Computed values

β-diplatinum silicide / r²SCAN / total magnetic moment per atom: 0.00 μ_B/atom
molybdenum iron carbide Mo12Fe12C5 in F-43m / PBEsol / total magnetic moment per atom: 0.00 μ_B/atom
MgInSiN3 in P42nm / r²SCAN / total magnetic moment per atom: 0.00 μ_B/atom
CoRu3 in P-3m1 / r²SCAN (remark: the magnetic order is undecided) / total magnetic moment per atom: 0.00 μ_B/atom
SiAs2Se5 in C2 / r2SCAN+rVV10 / total magnetic moment per atom: 0.00 μ_B/atom
magnesium mercury telluride MgHg3Te4 in P-43m / r2SCAN+rVV10 / total magnetic moment per atom: 0.00 μ_B/atom
CuSc2O3(TeO3) in Pbca / r2SCAN+rVV10 / total magnetic moment per atom: 0.00 μ_B/atom
Zn2ZrTiTe6 in Pmn21 / r2SCAN+rVV10 / total magnetic moment per atom: 0.00 μ_B/atom
molybdenum telluride MoTe in C2/m / r²SCAN / total magnetic moment per atom: 0.00 μ_B/atom
vanadium nickel boride VNiB in Pnma / r²SCAN / total magnetic moment per atom: 0.00 μ_B/atom
RbLi(NO3)2 in R-3 / r²SCAN / total magnetic moment per atom: 0.00 μ_B/atom
yttrium zinc molybdenum oxide YZn2MoO6 in Pc / r²SCAN / total magnetic moment per atom: 0.00 μ_B/atom
calcium lead tin telluride CaPb2SnTe4 in P4/mmm / r2SCAN+rVV10 / total magnetic moment per atom: 0.00 μ_B/atom
Sn3O2(TeO3) in Cmc21 / r2SCAN+rVV10 / total magnetic moment per atom: 0.00 μ_B/atom
barium iridium silicide BaIr2Si2 in I4/mmm / r²SCAN / total magnetic moment per atom: 0.00 μ_B/atom
cobaltic fluoride (CoF3) in Pnma / r2SCAN+U / total magnetic moment per atom: 0.00 μ_B/atom